Calculated properties

RPBE//rev-vdW-DF2 run on AlH(CH3) adsorbed on Al-terminated θ-CuAl2(001) precovered with 6.8 CH3 per nm², 1.46 nm² cell (remark: the same calculation in rev-vdW-DF2 missed its lab check on clean surfaces; the surface itself rearranges; the layer rearranges into a higher form than its reference, and a lower one may exist) finished: reaction energy for formation from Al(s) and CH4(g) = 1.30 eV, change in E_ads with respect to the pristine surface (positive = less strongly bound) = 1.07 eV